{"formula": "hafnium diboride", "sg": "P6/mmm, No. 191", "case": "Na diffusion via vacancies, on Hf's site, paired with a vacancy of Hf", "xc": "r²SCAN", "remark": "not checked against measurements; activation energies built on it missed their lab check", "migration barrier (within the (001) plane) [eV]": 5.46, "upper bound on the migration barrier (in all three dimensions) [eV]": 9.03, "top of the highest hop in which the guest moves (above the lowest guest-vacancy pair) [eV]": 2.34}
{"formula": "tantalum aluminum carbide (Ta2AlC)", "sg": "P6_3/mmc, No. 194", "case": "Sc diffusion via vacancies, starting from Sc on Al's site and a vacancy of Al, whose lowest pair has Sc moved to Ta's site", "xc": "RPBE on r²SCAN geometries", "remark": "not checked against measurements; activation energies built on it missed their lab check", "migration barrier (within the (001) plane) [eV]": 1.05, "top of the highest hop in which the guest moves (above the lowest guest-vacancy pair) [eV]": 1.05}
{"formula": "zirconium(III) nitride", "sg": "Fm-3m, No. 225", "case": "diffusion of interstitial Cr", "xc": "optB86b-vdW on r²SCAN geometries", "remark": "not checked against measurements", "migration barrier (in all three dimensions) [eV]": 0.62, "solution energy at the highest saddle (against bulk Cr) [eV]": 7.97}
{"formula": "titanium aluminum carbide (Ti2AlC)", "sg": "P6_3/mmc, No. 194", "case": "Rh diffusion via vacancies, on Al's site, paired with a vacancy of Al", "xc": "RPBE on r²SCAN geometries", "remark": "not checked against measurements; activation energies built on it missed their lab check", "migration barrier (within the (001) plane) [eV]": 0.83, "top of the highest hop in which the guest moves (above the lowest guest-vacancy pair) [eV]": 0.26}
{"formula": "titanium monosilicide", "sg": "Pnma, No. 62", "case": "Pt diffusion via vacancies, on Ti's site, paired with a vacancy of Ti, axes b < c < a", "xc": "PBEsol on r²SCAN geometries", "remark": "not checked against measurements; activation energies built on it missed their lab check", "migration barrier (along [010]) [eV]": 3.29, "upper bound on the migration barrier (in all three dimensions) [eV]": 3.78, "top of the highest hop in which the guest moves (above the lowest guest-vacancy pair) [eV]": 1.36}
{"formula": "molybdenum monocarbide", "sg": "P-6m2, No. 187", "case": "Ga diffusion via vacancies, on Mo's site, paired with a vacancy of Mo", "xc": "r²SCAN", "remark": "not checked against measurements; activation energies built on it missed their lab check", "migration barrier (within the (001) plane) [eV]": 2.84, "upper bound on the migration barrier (in all three dimensions) [eV]": 3.71, "top of the highest hop in which the guest moves (above the lowest guest-vacancy pair) [eV]": 1.01}
{"formula": "ditungsten nitride", "sg": "I4_1/amd, No. 141", "case": "diffusion of interstitial Co", "xc": "optB86b-vdW on r²SCAN geometries", "remark": "not checked against measurements; the host's order may not be its lowest; a lower, disordered structure isn't counted", "migration barrier (in all three dimensions) [eV]": 2.13, "solution energy at the highest saddle (against bulk Co) [eV]": 5.12}
{"formula": "Ni2Si", "sg": "Pnma", "case": "Cr migration by the vacancy mechanism, on Ni's site, paired with a vacancy of Ni, axes b < a < c", "xc": "r²SCAN", "remark": "not checked against measurements; activation energies built on it missed their lab check", "migration barrier (along [010]) [eV]": 1.63, "upper bound on the migration barrier (within the (100) plane) [eV]": 1.71, "upper bound on the migration barrier (in all three dimensions) [eV]": 1.87, "top of the highest hop in which the guest moves (above the lowest guest-vacancy pair) [eV]": 1.25}
{"formula": "c-boron monoarsenide", "case": "diffusion of B-site La via B vacancies, path: the lowest for long-range travel, charge -3", "xc": "r²SCAN", "remark": "not checked against measurements", "migration barrier [eV]": 3.17, "migration volume (positive if pressure raises the barrier) [Å³]": -1.3, "slope of the migration barrier with tensile biaxial strain in the (001) plane (minimum over orientations) [meV/%]": -14, "slope of the migration barrier with tensile biaxial strain in the (001) plane (maximum over orientations) [meV/%]": 64, "slope of the migration barrier with tensile strain under uniaxial stress along [110] (minimum over orientations) [meV/%]": -30, "slope of the migration barrier with tensile strain under uniaxial stress along [110] (maximum over orientations) [meV/%]": 45}
{"formula": "intermetallic ScAl", "sg": "Pm-3m, No. 221", "case": "Os diffusion via vacancies, starting from Os on Sc's site and a vacancy of Sc, whose lowest pair has Os moved to Al's site", "xc": "PBEsol on r²SCAN geometries", "remark": "not checked against measurements; activation energies built on it missed their lab check", "migration barrier (in all three dimensions) [eV]": 1.84, "top of the highest hop in which the guest moves (above the lowest guest-vacancy pair) [eV]": 1.84}
{"formula": "missing niobium atom on the C40 NbSi2(11-20) surface terminated by both niobium and silicon", "case": "ideal cut, lowest-energy termination", "xc": "r²SCAN", "remark": "this method missed its lab check on pure metals' adatoms; a lower path may exist; may not be converged with the cell's size; this ideal face wouldn't be stable in equilibrium", "migration barrier (along [001]) [eV]": 3.60, "activation energy of diffusion, formation plus migration (along [001], stoichiometric crystal at 300 °C) [eV]": 3.92, "migration barrier (across [001]) [eV]": 2.14, "activation energy of diffusion, formation plus migration (across [001], stoichiometric crystal at 300 °C) [eV]": 2.46}
{"formula": "boundary diffusion of the substitutional-Ti/Rh-site-vacancy pair along the Σ3 (112) symmetric tilt boundary with [1-10] tilt axis in CsCl-type RhAl", "xc": "r²SCAN", "remark": "not checked against measurements; a path might leave an antisite behind; not relaxed in its magnetic state", "migration barrier (along [11-1]) [eV]": 3.78, "migration barrier in the easiest direction minus the bulk's [eV]": -0.61, "migration barrier in the easiest direction minus the bulk's, plus the segregation energy [eV]": -1.57}